Calculated properties

r²SCAN predicts that YTi2Ge2 (space group I4/mmm) has a plasma frequency of 3.08 eV, a rms Fermi velocity of 4.66 ×10⁵ m/s, a resistivity times mean free path of 24.5 ×10⁻¹⁶ Ω m², a lowest plasma frequency of 2.54 eV, a highest plasma frequency of 3.32 eV and a resistivity times mean free path along best axis of 21.3 ×10⁻¹⁶ Ω m².
r²SCAN predicts that monoclinic Ag$_5$F$_6$ (space group C2/m) has a plasma frequency of 1.72 eV, a rms Fermi velocity of 2.40 ×10⁵ m/s, a resistivity times mean free path of 41.3 ×10⁻¹⁶ Ω m², a lowest plasma frequency of 0.25 eV, a highest plasma frequency of 2.56 eV and a resistivity times mean free path along best axis of 18.8 ×10⁻¹⁶ Ω m².
r²SCAN gives orthorhombic MgPdZnIn (space group Pmmm) a plasma frequency of 7.65 eV, a rms Fermi velocity of 11.6 ×10⁵ m/s, a resistivity times mean free path of 10.3 ×10⁻¹⁶ Ω m², a lowest plasma frequency of 7.01 eV, a highest plasma frequency of 8.26 eV and a resistivity times mean free path along best axis of 9.29 ×10⁻¹⁶ Ω m².
r²SCAN gives CeFe4B4 (space group P42/n) a plasma frequency of 1.17 eV, a rms Fermi velocity of 0.73 ×10⁵ m/s, a resistivity times mean free path of 34.9 ×10⁻¹⁶ Ω m², a lowest plasma frequency of 0.93 eV, a highest plasma frequency of 1.55 eV and a resistivity times mean free path along best axis of 26.0 ×10⁻¹⁶ Ω m².
r²SCAN gives orthorhombic Zr$_3$PdPt$_2$InAl$_2$ (space group Amm2) a plasma frequency of 2.97 eV, a rms Fermi velocity of 4.99 ×10⁵ m/s, a resistivity times mean free path of 28.3 ×10⁻¹⁶ Ω m², a lowest plasma frequency of 0.88 eV, a highest plasma frequency of 4.98 eV and a resistivity times mean free path along best axis of 10.1 ×10⁻¹⁶ Ω m².
r²SCAN gives BaAl11 (space group I41/amd) a plasma frequency of 5.51 eV, a rms Fermi velocity of 7.40 ×10⁵ m/s, a resistivity times mean free path of 13.0 ×10⁻¹⁶ Ω m², a lowest plasma frequency of 5.27 eV, a highest plasma frequency of 5.95 eV and a resistivity times mean free path along best axis of 11.2 ×10⁻¹⁶ Ω m².
r²SCAN gives ScSn (space group I41/amd) a plasma frequency of 3.11 eV, a rms Fermi velocity of 5.63 ×10⁵ m/s, a resistivity times mean free path of 29.4 ×10⁻¹⁶ Ω m², a lowest plasma frequency of 2.76 eV, a highest plasma frequency of 3.28 eV and a resistivity times mean free path along best axis of 26.7 ×10⁻¹⁶ Ω m².
r²SCAN gives orthorhombic Ba$_6$Ag$_5$Sn (space group Immm) a plasma frequency of 2.76 eV, a rms Fermi velocity of 3.69 ×10⁵ m/s, a resistivity times mean free path of 25.6 ×10⁻¹⁶ Ω m², a lowest plasma frequency of 2.44 eV, a highest plasma frequency of 3.06 eV and a resistivity times mean free path along best axis of 21.5 ×10⁻¹⁶ Ω m².
r²SCAN gives orthorhombic Sr$_3$ZnGe$_2$ (space group Pnma) a plasma frequency of 1.23 eV, a rms Fermi velocity of 2.22 ×10⁵ m/s, a resistivity times mean free path of 89.5 ×10⁻¹⁶ Ω m², a lowest plasma frequency of 0.47 eV, a highest plasma frequency of 2.01 eV and a resistivity times mean free path along best axis of 38.0 ×10⁻¹⁶ Ω m².
r²SCAN predicts that tetragonal MgTiZn$_6$ (space group P4/mmm) has a plasma frequency of 5.50 eV, a rms Fermi velocity of 5.90 ×10⁵ m/s, a resistivity times mean free path of 10.3 ×10⁻¹⁶ Ω m², a lowest plasma frequency of 5.25 eV, a highest plasma frequency of 5.97 eV and a resistivity times mean free path along best axis of 8.79 ×10⁻¹⁶ Ω m².
r²SCAN gives triclinic Au$_5$Ga$_2$Al$_2$ (space group P$\bar{1}$) a plasma frequency of 5.58 eV, a rms Fermi velocity of 9.02 ×10⁵ m/s, a resistivity times mean free path of 15.2 ×10⁻¹⁶ Ω m², a lowest plasma frequency of 5.07 eV, a highest plasma frequency of 6.29 eV and a resistivity times mean free path along best axis of 12.4 ×10⁻¹⁶ Ω m².
r²SCAN predicts that tetragonal MoPt$_6$Cu (space group P4/mmm) has a plasma frequency of 3.60 eV, a rms Fermi velocity of 3.13 ×10⁵ m/s, a resistivity times mean free path of 13.0 ×10⁻¹⁶ Ω m², a lowest plasma frequency of 2.41 eV, a highest plasma frequency of 4.07 eV and a resistivity times mean free path along best axis of 10.3 ×10⁻¹⁶ Ω m².